hybrid DFT (HSE06) gives manganese on the indium site in bixbyite In2O3 (6-coordinate In site, mean In–O bond length 2.18 Å, spin-only moments 3 μB (charge +1) and 4 μB (charge 0), charge 0 in a higher-lying local minimum) (remark: such energies were too low in their lab check) a vertical photoionisation energy for electron release from charge state 0 of 1.92 eV.
r2SCAN ΔSCF on r2SCAN+rVV10 geometries gives an O atom (bonded to C, and to Hf of the surface) of intact adsorbed HCOOH on HfO2(-111) (monoclinic, hydroxylated, 2.3 terminal OH + 2.3 bridging OH + 2.3 H2O per nm²) (surface concentration Γ = 0.76 nm⁻²) (remark: its lab check passed, but had no case like this; at best metastable, as a reacted form is lower) an O 1s BE (vs. E_vac of the adsorbate-free surface, one-point calibration to experiment) of 537.40 eV, an O 1s binding energy shift relative to the substrate peak of 2.66 eV, a ΔBE_initial(O 1s) vs. substrate peak of 1.37 eV and a screening component of the substrate-referenced oxygen 1s binding-energy shift of 1.29 eV.
rev-vdW-DF2 gives the band of the Ga-H stretch of GaH bonded to three N (2 modes per cell) at the reacting site before the step H* + H* → H2(g) (at two neighbouring top atoms (Ga-H and Ga-H); with H on three top atoms in four) on H-covered Al0.25Ga0.75N(0001) (1.0 nm² supercell) an average length of the bonds undergoing the stretching vibration of 1.556 Å.
DFT (r2SCAN) predicts that Ga on Si's site near the interface of Si3N4 on the polar faces of GaN (1.7 Å into the amorphous Si3N4 from interface 1, the Ga face, (0001), of GaN against Si3N4, at a site bonded to 4 N) (remark: one site in one model; one charge is only metastable; the glass itself may hold the carrier; involves a charge at which the stack's own anions bond to each other; the same calculation in HSE06 missed its lab check) has a +1/0 trap level above the GaN valence band edge of -0.38 eV.
r2SCAN+rVV10 predicts that polar orthorhombic (Pca21) ZrO2 with Ca on 3.12% of the cation sites, compensating vacancies on 1.56% of the O sites and uncompensated vacancies on 3.12% of the O sites (stress-free, one quasi-random Zr31CaO61 cell, uniform polarization reversal with oxygen crossing the cation planes, through Pbcm) (remark: this method missed its lab check; real films switch at far lower fields) has an intrinsic Ec from the steepest slope of the path (forward) of 13.2 MV/cm and an intrinsic Ec from the steepest slope of the path (backward) of 12.5 MV/cm.
harmonic transition-state theory on r2SCAN+rVV10//rev-vdW-DF2 predicts that the reaction Ru(EtCp)2* + O* → Ru(cyclo[C(CHCH3)CHCHCHCH])(EtCp)* + OH* on Ru(10-11) (remark: the same calculation in rev-vdW-DF2 missed its lab check on barriers; an adsorbate's ring lies on the surface, and has nearly left its metal; a lower path, on which other bonds change too, may exist; the barrier may be too low, as DFT didn't follow the whole path) has a log10 of the reverse rate coefficient in s⁻¹ per surface site at 300 °C, for unit coverages of the reacting species of -22.4.
r2SCAN+rVV10 on rev-vdW-DF2 geometries predicts that an ordered monolayer of the amine C4H11N (R-NH2 → RNH2*, R = butyl) on clean β-Ga2O3 (010) surface (packing density 2.91 molecules/nm², 2 per supercell) (remark: this kind of calculation missed its lab check; such changes were mostly too negative; includes a rearrangement of the surface) has a change in work function after coating, taken as the vacuum-level step with band bending neglected of -1.71 eV.
a collision-limit estimate on ωB97M-V//PBE0-D3(BJ) predicts that the gas-phase reaction TiMe(OMe)3 → Ti(OMe)3 + Me (remark: not checked against measurements) has a log₁₀ of the upper-bound high-pressure-limit rate coefficient in s⁻¹ at 200 °C of -6.6, a log₁₀ of the upper-bound high-pressure-limit rate coefficient in s⁻¹ at 300 °C of -2.2 and a log₁₀ of the upper-bound high-pressure-limit rate coefficient in s⁻¹ at 400 °C of 0.9.